Computed values

Q: What does an optimally tuned hybrid (PBE-based) give for CaMgF4 (C2/c)?
A: The computed excess of the least direct gap over the band gap, by the optimally tuned hybrid is 0.03 eV, the tuned share of exact exchange at short range is 46.6 % and the spread of the Wannier function that it's tuned on is 0.57 Å².

Task: estimate the an optimally tuned hybrid (PBE-based) result for SmAgO2 (R-3m) (remark: 4f levels left out).
Answer: computed excess of the least direct gap over the band gap, by the optimally tuned hybrid 0.36 eV, tuned share of exact exchange at short range 23.7 % and spread of the Wannier function that it's tuned on 1.29 Å²

Task: estimate the an optimally tuned hybrid (PBE-based, with a spin-orbit correction) result for Cd4TeS3 (P-43m).
Answer: computed excess of the least direct gap over the band gap, by the optimally tuned hybrid 0.00 eV

Task: estimate the an optimally tuned hybrid (PBE-based, with a spin-orbit correction) result for monoclinic zirconium(IV) oxide (P21/c).
Answer: computed excess of the least direct gap over the band gap, by the optimally tuned hybrid 0.05 eV

Q: What does an optimally tuned hybrid (PBE-based, with a spin-orbit correction) give for Lu2GeO5 (C2/c)?
A: The computed excess of the least direct gap over the band gap, by the optimally tuned hybrid is 0.00 eV.

Task: estimate the an optimally tuned hybrid (PBE-based) result for CaNdAlO4 (I4mm) (remark: 4f levels left out).
Answer: computed excess of the least direct gap over the band gap, by the optimally tuned hybrid 0.56 eV, tuned share of exact exchange at short range 28.2 % and spread of the Wannier function that it's tuned on 1.16 Å²

Task: estimate the an optimally tuned hybrid (PBE-based, with a spin-orbit correction) result for CaCd2Se2S (Cmc21).
Answer: computed excess of the least direct gap over the band gap, by the optimally tuned hybrid 0.00 eV

Q: What does an optimally tuned hybrid (PBE-based, with a spin-orbit correction) give for Cu2InAlS4 (I-4)?
A: The computed excess of the least direct gap over the band gap, by the optimally tuned hybrid is 0.00 eV.

Task: estimate the an optimally tuned hybrid (PBE-based, with a spin-orbit correction) result for CuGeON (Pmc21).
Answer: computed excess of the least direct gap over the band gap, by the optimally tuned hybrid 0.37 eV

Task: estimate the an optimally tuned hybrid (PBE-based, with a spin-orbit correction) result for defect chalcopyrite zinc aluminum telluride.
Answer: computed excess of the least direct gap over the band gap, by the optimally tuned hybrid 0.01 eV

Task: estimate the an optimally tuned hybrid (PBE-based, with a spin-orbit correction) result for RaSc(BO3)F2 (P-62c).
Answer: computed excess of the least direct gap over the band gap, by the optimally tuned hybrid 0.21 eV

Q: What does an optimally tuned hybrid (PBE-based, with a spin-orbit correction) give for AgMgGaSe3 (Cc)?
A: The computed excess of the least direct gap over the band gap, by the optimally tuned hybrid is 0.00 eV.

Task: estimate the an optimally tuned hybrid (PBE-based, with a spin-orbit correction) result for ilmenite-type lithium metaarsenate.
Answer: computed excess of the least direct gap over the band gap, by the optimally tuned hybrid 0.22 eV

Task: estimate the an optimally tuned hybrid (PBE-based, with a spin-orbit correction) result for Ga3SiCN3 (Pm).
Answer: computed excess of the least direct gap over the band gap, by the optimally tuned hybrid 0.00 eV

Q: What does an optimally tuned hybrid (PBE-based, with a spin-orbit correction) give for Ga2GeO5 (Pnnm)?
A: The computed excess of the least direct gap over the band gap, by the optimally tuned hybrid is 0.00 eV.

Q: What does an optimally tuned hybrid (PBE-based, with a spin-orbit correction) give for zinc-blende BeSe (F-43m)?
A: The computed excess of the least direct gap over the band gap, by the optimally tuned hybrid is 2.01 eV.

Task: estimate the an optimally tuned hybrid (PBE-based, with a spin-orbit correction) result for pyrochlore cadmium pyroantimonate.
Answer: computed excess of the least direct gap over the band gap, by the optimally tuned hybrid 0.11 eV

Task: estimate the an optimally tuned hybrid (PBE-based, with a spin-orbit correction) result for Zr2TiO6 (P42/mnm).
Answer: computed excess of the least direct gap over the band gap, by the optimally tuned hybrid 0.07 eV

Task: estimate the an optimally tuned hybrid (PBE-based, with a spin-orbit correction) result for Ag2HgSiSe3S (Pmn21).
Answer: computed excess of the least direct gap over the band gap, by the optimally tuned hybrid 0.04 eV

Task: estimate the an optimally tuned hybrid (PBE-based, with a spin-orbit correction) result for Ti3GeO8 (Cmmm).
Answer: computed excess of the least direct gap over the band gap, by the optimally tuned hybrid 0.00 eV

Task: estimate the an optimally tuned hybrid (PBE-based, from HSE06's permittivity, with a spin-orbit correction) result for BaCu2O2 (I41/amd) (permittivity: HSE06).
Answer: computed excess of the least direct gap over the band gap, by the optimally tuned hybrid 0.00 eV

Task: estimate the an optimally tuned hybrid (PBE-based, with a spin-orbit correction) result for HgZn3Te4 (Pmn21).
Answer: computed excess of the least direct gap over the band gap, by the optimally tuned hybrid 0.00 eV

Q: What does an optimally tuned hybrid (PBE-based, with a spin-orbit correction) give for Ag2ZnSiTe4 (I-4)?
A: The computed excess of the least direct gap over the band gap, by the optimally tuned hybrid is 0.00 eV.

Task: estimate the an optimally tuned hybrid (PBE-based, with a spin-orbit correction) result for HfOS (hafnium oxysulfide) (P213).
Answer: computed excess of the least direct gap over the band gap, by the optimally tuned hybrid 0.83 eV